Calculated properties

compound & space group & case & functional & calculated bandgap energy [eV] & experimental value \\
\hline
vacancy-ordered double perovskite PdRb$_{2}$Cl$_{6}$ & - & (111) facet, 22.8 Å slab & HSEsol & 2.40 & - \\
GaIn$_{3}$As$_{2}$Sb$_{2}$ & #8 & (010) facet, 11.0 Å slab & HSE06 & 1.09 & - \\
Cu$_{2}$O & #224 & - & PBE0+D3(BJ) & 2.85 & band gap = 2.2 eV (0 K) \\
HfLa$_{2}$BaO$_{6}$ & - & (001) surface slab, thickness: approx. 9 Å, indexing: ordered cell, substitution: Sc for outermost La & PBEsol & 3.64 & - \\